PBEsol on r2SCAN+rVV10 geometries predicts that a free-standing (001) film of 6 cation layers cut from polar orthorhombic (Pca21) HfO2 (polar axis c, 1×2 cell, with 2 × (OH⁻ added on the positive face and H⁺ added on the negative face), doped with 2 Lu for Hf and 1 O vacancy per 52 Å² cell, dopants in the middle layers) (remark: not checked against measurements) has a solution energy (taking up bixbyite Lu2O3 and giving off monoclinic HfO2) of -0.155 eV per Lu.